Computed values

At the DFT-PBEsol level, PrCsS2 (R-3m, #166) shows a mean atomic volume of 30.0 A^3/atom.
At the rSCAN level, chalcopyrite MgSiP2 (I-42d) shows an effective mass of electrons of 0.35 mₑ.